Task: estimate the MACE-MPA-0 (machine-learned potential) result for Ru5NiSi6 in C2/m (remark: without LO-TO splitting).
Answer: highest-frequency Γ mode without LO–TO splitting 386 cm⁻¹

Task: estimate the PET-OMat-S (machine-learned potential) result for Sn2PbCdSe4 in Cmmm (remark: without LO-TO splitting).
Answer: highest-frequency Γ mode without LO–TO splitting 141 cm⁻¹

Task: estimate the HSE06 result for CaInSn in P63/mmc (remark: without LO-TO splitting).
Answer: highest-frequency Γ mode without LO–TO splitting 218 cm⁻¹

Task: estimate the r2SCAN+D3(BJ) result for C2H16Ga9N in P21 (remark: without LO-TO splitting).
Answer: highest-frequency Γ mode without LO–TO splitting 3101 cm⁻¹

Q: What does SevenNet-0 (machine-learned potential) give for In2Al2As3Sb in Fmm2 (remark: without LO-TO splitting)?
A: The highest-frequency Γ mode without LO–TO splitting is 308 cm⁻¹.

Q: What does PBEsol give for Zn2Hg2SSe3 in R3m (remark: without LO-TO splitting)?
A: The highest-frequency Γ mode without LO–TO splitting is 305 cm⁻¹.

Task: estimate the PET-OMAD-S (machine-learned potential) result for Li2GeSe3 in Cc (remark: without LO-TO splitting).
Answer: highest-frequency Γ mode without LO–TO splitting 381 cm⁻¹

Task: estimate the MACE-MPA-0 (machine-learned potential) result for CaPr2Sc2O7 in I4/mmm (remark: without LO-TO splitting).
Answer: highest-frequency Γ mode without LO–TO splitting 713 cm⁻¹

Task: estimate the PET-OMat-S (machine-learned potential) result for MoFe7 in P-6m2 (remark: without LO-TO splitting).
Answer: highest-frequency Γ mode without LO–TO splitting 283 cm⁻¹

Task: estimate the PET-OMAD-S+D3(BJ) (machine-learned potential) result for C8H10ClN3O in P-1 (at 1.5 GPa) (remark: doubtful: it relaxed to a cell whose proportions differ from the given one's by over 8%; without LO-TO splitting).
Answer: highest-frequency Γ mode without LO–TO splitting 3346 cm⁻¹

Task: estimate the PBEsol result for H4MnBi3NS6 in R3 (remark: without LO-TO splitting).
Answer: highest-frequency Γ mode without LO–TO splitting 3194 cm⁻¹

Task: estimate the HISS result for Ta5Co4Mo in P4/mmm (remark: without LO-TO splitting).
Answer: highest-frequency Γ mode without LO–TO splitting 274 cm⁻¹

Q: What does PBEsol give for Ba4NiAu in C2/m (remark: without LO-TO splitting)?
A: The highest-frequency Γ mode without LO–TO splitting is 112 cm⁻¹.

Q: What does rVV10 give for C6BrI2N3O6 in C2 (remark: without LO-TO splitting)?
A: The highest-frequency Γ mode without LO–TO splitting is 1495 cm⁻¹.

Q: What does HSE06 give for Ta2Pb in I4/mmm (remark: without LO-TO splitting)?
A: The highest-frequency Γ mode without LO–TO splitting is 165 cm⁻¹.

Task: estimate the PBEsol result for TaNbInC in P-3m1 (remark: without LO-TO splitting).
Answer: highest-frequency Γ mode without LO–TO splitting 677 cm⁻¹

Q: What does PBEsol give for Zr6FeZn5 in Immm (remark: without LO-TO splitting)?
A: The highest-frequency Γ mode without LO–TO splitting is 245 cm⁻¹.

Task: estimate the MACE-MPA-0 (machine-learned potential) result for Sn5Ge2C3 in R3m (remark: without LO-TO splitting).
Answer: highest-frequency Γ mode without LO–TO splitting 898 cm⁻¹

Q: What does PET-MAD-S 1.6 (machine-learned potential) give for In3Ga3PSb5 in Pm (remark: without LO-TO splitting)?
A: The highest-frequency Γ mode without LO–TO splitting is 300 cm⁻¹.

Task: estimate the PET-OMat-S (machine-learned potential) result for Co5CuAl4 in P4/mmm (remark: without LO-TO splitting).
Answer: highest-frequency Γ mode without LO–TO splitting 396 cm⁻¹

Q: What does MACE-MPA-0+D3(BJ) (machine-learned potential) give for InSiS3 in P-31m (remark: without LO-TO splitting)?
A: The highest-frequency Γ mode without LO–TO splitting is 574 cm⁻¹.

Task: estimate the PET-OMat-S (machine-learned potential) result for MgZn5Se6 in P-62m (remark: without LO-TO splitting).
Answer: highest-frequency Γ mode without LO–TO splitting 301 cm⁻¹

Q: What does rigid-ion Morse (force field) give for SrSi4O9 in P-6c2 (remark: without LO-TO splitting)?
A: The highest-frequency Γ mode without LO–TO splitting is 1052 cm⁻¹.

Q: What does PBEsol give for SrRuCuZn in R3m (remark: without LO-TO splitting)?
A: The highest-frequency Γ mode without LO–TO splitting is 258 cm⁻¹.